DFT results

Q: What does r²SCAN ΔSCF on r²SCAN+rVV10 geometries give for a C atom (in C12H33N4Ti; bonded to 3 H and C; one of 4 alike) of reacted Ti(NEtMe)4 (turned into C12H33N4Ti (with H from the slab, on O)) on (101) face of alpha-cristobalite SiO2 carrying 4.9 hydroxyls per square nanometre as single silanols (coverage 0.61 per nm²) (remark: its lab check passed, but had no case like this; other products may be lower)?
A: The core-level C 1s binding energy (from the vacuum level of the adsorbate-free surface, calibrated to one measured line) is 290.13 eV.